Computed values

HSE06+SOC gives hexagonal Sr2CuZn2P3 (P63/mmc, hexagonal) a undoped Seebeck coefficient (c, 600 K) of -751 μV/K.
r2SCAN+SOC gives orthorhombic ordered GeSe0.5S0.5 (Pmc21, orthorhombic) (remark: The undoped crystal's own electrons and holes change the coefficient by 10 μV/K or more up to 10¹⁸ per cm³ at 900 K, and the second set's often at heavier doping and lower temperature too. Those values hang on the gap, and on giving electrons and holes the same relaxation time. r2SCAN usually makes a gap too narrow. HSE06 gives these bands a gap of 1.51 eV) a undoped Seebeck coefficient (a, 600 K) of -14 μV/K and a undoped Seebeck coefficient (a, 900 K) of 19 μV/K.
r2SCAN+SOC gives orthorhombic Ca3SnF2 (Cmcm, orthorhombic) (remark: The undoped crystal's own electrons and holes change the coefficient by 10 μV/K or more up to 10¹⁸ per cm³ at 900 K, and the second set's often at heavier doping and lower temperature too. Those values hang on the gap, and on giving electrons and holes the same relaxation time. r2SCAN usually makes a gap too narrow. HSE06 gives these bands a gap of 1.39 eV) a undoped Seebeck coefficient (a, 600 K) of 134 μV/K and a undoped Seebeck coefficient (b, 600 K) of -251 μV/K.
r2SCAN+SOC gives wurtz-kesterite Li2ZnSnSe4 a undoped Seebeck coefficient (best conducting, 900 K) of -715 μV/K, a undoped Seebeck coefficient (second, 900 K) of -287 μV/K and a undoped Seebeck coefficient (third, 900 K) of 317 μV/K.
r2SCAN+SOC predicts that rhombohedral SbAsTeSe2 (R3m, rhombohedral) (remark: The undoped crystal's own electrons and holes change the coefficient by 10 μV/K or more up to 10¹⁹ per cm³ at 600 K and up to 10²⁰ at 900 K, and the second set's often at heavier doping and lower temperature too. Those values hang on the gap, and on giving electrons and holes the same relaxation time. r2SCAN usually makes a gap too narrow. HSE06 gives these bands a gap of 0.32 eV) has a undoped Seebeck coefficient (600 K) of -15 μV/K and a undoped Seebeck coefficient (900 K) of -7 μV/K.
r2SCAN+SOC gives monoclinic TaS5 (P21/m, monoclinic) (remark: The undoped crystal's own electrons and holes change the coefficient by 10 μV/K or more up to 10²¹ per cm³ at 300 K, up to 10²¹ at 600 K and up to 10²¹ at 900 K, and the second set's often at heavier doping and lower temperature too. Those values, of which some even have their sign reversed, hang on the overlap, and on giving electrons and holes the same relaxation time. r2SCAN can close a real gap. HSE06 gives these bands no gap) a undoped Seebeck coefficient (third, 600 K) of -7 μV/K.
HSE06+SOC predicts that trigonal Bi4GeSe7 (P-3m1, trigonal) has a undoped Seebeck coefficient (a, 600 K) of -95 μV/K, a undoped Seebeck coefficient (a, 900 K) of -88 μV/K, a undoped Seebeck coefficient (c, 300 K) of -70 μV/K, a undoped Seebeck coefficient (c, 600 K) of 133 μV/K and a undoped Seebeck coefficient (c, 900 K) of 254 μV/K.
HSE06+SOC gives monoclinic Ba4Bi3SbO12 (C2/m, monoclinic) a undoped Seebeck coefficient (best conducting, 600 K) of -57 μV/K, a undoped Seebeck coefficient (best conducting, 900 K) of 27 μV/K, a undoped Seebeck coefficient (second, 600 K) of 116 μV/K and a undoped Seebeck coefficient (third, 600 K) of -544 μV/K.
r2SCAN+SOC predicts that orthorhombic Y3WB7 (Cmcm, orthorhombic) (remark: The undoped crystal's own electrons and holes change the coefficient by 10 μV/K or more up to 10²¹ per cm³ at 300 K, up to 10²¹ at 600 K and up to 10²¹ at 900 K, and the second set's often at heavier doping and lower temperature too. Those values, of which some even have their sign reversed, hang on the overlap, and on giving electrons and holes the same relaxation time. r2SCAN can close a real gap. HSE06 gives these bands no gap) has a undoped Seebeck coefficient (b, 600 K) of -9 μV/K and a undoped Seebeck coefficient (b, 900 K) of -13 μV/K.
HSE06+SOC predicts that Bi2Sn5S8 (P-3m1) has a undoped Seebeck coefficient (c, 300 K) of 94 μV/K, a undoped Seebeck coefficient (c, 600 K) of 105 μV/K and a undoped Seebeck coefficient (c, 900 K) of 97 μV/K.
r2SCAN+SOC gives tetragonal Sn3O4 (P42/mbc, tetragonal) a undoped Seebeck coefficient (a, 900 K) of -664 μV/K and a undoped Seebeck coefficient (c, 900 K) of -628 μV/K.
r2SCAN+SOC predicts that monoclinic Nb2NiSe2S4 (C2/m, monoclinic) (remark: The undoped crystal's own electrons and holes change the coefficient by 10 μV/K or more up to 10²¹ per cm³ at 300 K, up to 10²¹ at 600 K and up to 10²¹ at 900 K, and the second set's often at heavier doping and lower temperature too. Those values, of which some even have their sign reversed, hang on the overlap, and on giving electrons and holes the same relaxation time. r2SCAN can close a real gap. HSE06 gives these bands no gap) has a undoped Seebeck coefficient (third, 300 K) of 7 μV/K, a undoped Seebeck coefficient (third, 600 K) of -12 μV/K and a undoped Seebeck coefficient (third, 900 K) of -29 μV/K.
HSE06+SOC gives β-InSe (P63/mmc, hexagonal) a undoped Seebeck coefficient (c, 600 K) of -49 μV/K and a undoped Seebeck coefficient (c, 900 K) of -37 μV/K.
HSE06+SOC predicts that paraelectric SbSI (Pnma, orthorhombic) has a undoped Seebeck coefficient (a, 900 K) of 163 μV/K, a undoped Seebeck coefficient (b, 900 K) of -682 μV/K and a undoped Seebeck coefficient (c, 900 K) of -406 μV/K.
HSE06+SOC predicts that half-Heusler TiRhBi has a undoped Seebeck coefficient (600 K) of 431 μV/K and a undoped Seebeck coefficient (900 K) of 321 μV/K.
r2SCAN+SOC predicts that BiInS2 (R-3m) (remark: The undoped crystal's own electrons and holes change the coefficient by 10 μV/K or more up to 10²¹ per cm³ at 300 K, up to 10²¹ at 600 K and up to 10²¹ at 900 K, and the second set's often at heavier doping and lower temperature too. Those values, of which some even have their sign reversed, hang on the overlap, and on giving electrons and holes the same relaxation time. r2SCAN can close a real gap. HSE06 gives these bands no gap) has a undoped Seebeck coefficient (a, 300 K) of -1 μV/K.